- In-Ga-O in the amorphous phase (In:Ga at. ratio 1:5), O atom (bonded to 3 Ga; to 4 Ga without the defect; 2.95 Å from the defect) at an O vacancy (charge 0; the missing O was bonded to 3 Ga; nearest metals Ga at 1.5 Å, Ga at 1.8 Å, Ga at 2.4 Å, Ga at 2.9 Å and In at 3.6 Å): r2SCAN (remark: not checked against measurements; a learned potential made the glass; with the core hole its sign may differ) initial-state O 1s core-level shift (CLS) from the mean O binding energy in the defect-free film 0.49 eV, change in the atom's initial-state O 1s binding energy on introducing the defect 0.14 eV
- amorphous In-Ga-Zn oxide (In:Ga:Zn = 4:1:1), O atom (bonded to 3 In; 2.82 Å from the defect) at interstitial H (charge -1; as a hydroxyl; nearest metals In at 2.5 Å, In at 2.5 Å, Zn at 2.5 Å, In at 2.8 Å and In at 3.0 Å): r2SCAN (remark: not checked against measurements; a learned potential made the glass; metals trap two of the electrons, and in HSE06 such forms are almost never as stable as charge +1; includes a lasting rearrangement of the glass; without the cell's charged background, about 0.2 eV higher per unit of positive charge; with the core hole its sign may differ) initial-state O 1s core-level shift (CLS) from the mean O binding energy in the defect-free film -0.64 eV, change in the atom's initial-state O 1s binding energy on introducing the defect 0.17 eV
- Ga-Zn-O in the amorphous phase (Ga:Zn at. ratio 2:1), O atom (bonded to 3 Ga; 3.41 Å from the defect) at an O vacancy (charge 0; the missing O was bonded to 2 Ga and 2 Zn; nearest metals Ga at 1.6 Å, Ga at 1.8 Å, Zn at 2.5 Å, Zn at 2.6 Å and Zn at 2.8 Å): r2SCAN (remark: not checked against measurements; a learned potential made the glass; with the core hole its sign may differ) initial-state O 1s core-level shift (CLS) from the mean O binding energy in the defect-free film 0.65 eV, change in the atom's initial-state O 1s binding energy on introducing the defect 0.08 eV
- In-Zn-O in the amorphous phase (In:Zn at. ratio 1:3), O atom (bonded to 3 In and 1 Zn; 3.53 Å from the defect) at interstitial H (charge -1; as H on metal; nearest metals In at 1.8 Å, Zn at 2.5 Å, Zn at 2.6 Å, Zn at 2.7 Å and Zn at 3.2 Å): r2SCAN (remark: not checked against measurements; a learned potential made the glass; usually not the lowest form at this charge; without the cell's charged background, about 0.2 eV higher per unit of positive charge; with the core hole its sign may differ) initial-state O 1s core-level shift (CLS) from the mean O binding energy in the defect-free film -0.32 eV, change in the atom's initial-state O 1s binding energy on introducing the defect 0.05 eV
- In-Zn-O in the amorphous phase (In:Zn at. ratio 2:1), O atom (bonded to 3 In; 3.76 Å from the defect) at an O vacancy holding one H (charge +1; as H on metal; the missing O was bonded to 3 In; nearest metals In at 2.0 Å, In at 2.3 Å, In at 2.4 Å, In at 3.1 Å and In at 3.2 Å): r2SCAN (remark: not checked against measurements; a learned potential made the glass; the structure isn't a minimum in HSE06; without the cell's charged background, about 0.2 eV higher per unit of positive charge; with the core hole its sign may differ) initial-state O 1s core-level shift (CLS) from the mean O binding energy in the defect-free film 0.19 eV, change in the atom's initial-state O 1s binding energy on introducing the defect 0.07 eV
- amorphous phase of In-Ga-Zn-O with 1:4:1 cation stoichiometry, O atom (bonded to 3 Ga and 1 Zn; to 3 Ga and 2 Zn without the defect; 3.64 Å from the defect) at an O vacancy holding one H (charge -1; as H on metal; the missing O was bonded to 1 In, 2 Ga and 1 Zn; nearest metals Ga at 1.7 Å, Zn at 2.1 Å, In at 2.3 Å, Ga at 2.6 Å and Ga at 3.4 Å): r2SCAN (remark: not checked against measurements; a learned potential made the glass; metals trap two of the electrons, and in HSE06 such forms are almost never as stable as charge +1; includes a lasting rearrangement of the glass; without the cell's charged background, about 0.2 eV higher per unit of positive charge; with the core hole its sign may differ) initial-state O 1s core-level shift (CLS) from the mean O binding energy in the defect-free film -0.15 eV, change in the atom's initial-state O 1s binding energy on introducing the defect 0.20 eV
- amorphous Ga-Zn oxide (Ga:Zn = 5:1), O atom (bonded to 2 Ga and 2 Zn; 3.08 Å from the defect) at an O vacancy (charge 0; the missing O was bonded to 3 Ga; nearest metals Ga at 1.2 Å, Ga at 1.7 Å, Ga at 2.6 Å, Ga at 3.1 Å and Ga at 3.1 Å): r2SCAN (remark: not checked against measurements; a learned potential made the glass; includes a lasting rearrangement of the glass; with the core hole its sign may differ) initial-state O 1s core-level shift (CLS) from the mean O binding energy in the defect-free film -0.18 eV, change in the atom's initial-state O 1s binding energy on introducing the defect -0.53 eV
- amorphous phase of In-Ga-Zn-O with 2:3:1 cation stoichiometry, O atom (bonded to 2 In and 2 Ga; 2.57 Å from the defect) at interstitial H (charge -1; as a hydroxyl; nearest metals Ga at 2.3 Å, In at 2.7 Å, In at 2.8 Å, In at 3.1 Å and Ga at 3.2 Å): r2SCAN (remark: not checked against measurements; a learned potential made the glass; it may ionize in a larger cell; metals trap two of the electrons, and in HSE06 such forms are almost never as stable as charge +1; without the cell's charged background, about 0.2 eV higher per unit of positive charge; with the core hole its sign may differ) initial-state O 1s core-level shift (CLS) from the mean O binding energy in the defect-free film 0.38 eV, change in the atom's initial-state O 1s binding energy on introducing the defect 0.08 eV